Computed values

triclinic NbLiAs$_{2}$O$_{7}$ in P1, No. 1, vacant O site, 1a (0.96, 0.01, 0.64), allowed μ$_{i}$ giving the lowest defect ΔH$_{f}$ | r2SCAN with HSE06 band edges (remark: From another starting structure this defect rearranged the whole cell, so a lower form exists, its energies are upper limits, and its levels may be wrong) | defect formation energy of the +2 charge state for E$_{F}$ at the valence band edge: -3.00 eV | defect formation energy of the +1 charge state for E$_{F}$ at the valence band edge: -0.26 eV | defect formation energy of the 0 charge state for E$_{F}$ at the valence band edge: 0.82 eV | defect formation energy of the -1 charge state for E$_{F}$ at the valence band edge: 4.32 eV | defect formation energy of the -2 charge state for E$_{F}$ at the valence band edge: 6.50 eV
orthorhombic yttrium platinum germanide YPtGe in Pnma, No. 62, (001)-oriented surface, PtGe termination above Y | r2SCAN | work function φ: 4.49 eV
rhombohedral gallium ruthenium fluoride GaRuF$_{6}$ in R-3, No. 148, (11-20)-oriented surface, 2 F termination above F, from the bulk band edges | r2SCAN | ionisation energy: 7.33 eV
LaHPo in P-6m2, Po vacancy | HSE06 (remark: further charges may be stable) | charge-state transition level (+2/+1) referenced to the VBM: 1.05 eV | charge-state transition level (+2/+1) under the CBM: 1.18 eV | charge-state transition level (+1/0) referenced to the VBM: 1.78 eV | donor ionization energy (+1/0): 0.45 eV
trigonal scandium oxide Sc$_{6}$O in P-31m, No. 162, (10-10)-oriented surface, 2 Sc termination above Sc$_{2}$O | r2SCAN | work function φ: 3.25 eV
tetragonal gadolinium ruthenium phosphide GdRu$_{2}$P$_{2}$ in I4/mmm, No. 139, (101)-oriented surface, P termination above Ru | r2SCAN | surface energy σ: 1.73 J m⁻²
wurtzite aluminium nitride in P6$_{3}$mc, No. 186, Li on the Al site complexed with Li on the Al site | HSE06 (remark: Li_Al–Li_Al can rearrange into a lower defect) | pairing energy for (Li$_{Al}$-Li$_{Al}$)$^{-1}$ from Li$_{Al}^{-1}$ + Li$_{Al}^{0}$ (energy cost of separating the pair): 0.46 eV | pairing energy for (Li$_{Al}$-Li$_{Al}$)$^{-2}$ from Li$_{Al}^{-1}$ + Li$_{Al}^{-1}$ (energy cost of separating the pair): -0.17 eV | pairing energy for (Li$_{Al}$-Li$_{Al}$)$^{-3}$ from Li$_{Al}^{-2}$ + Li$_{Al}^{-1}$ (energy cost of separating the pair): -0.55 eV
anti-Th3P4-type Bi$_{3}$La$_{4}$, neutral vacant Bi site, Bi-rich limit | r2SCAN+rVV10 | formation energy before geometry optimization: 3.99 eV | total magnetic moment change ΔM: 0.7 μ_B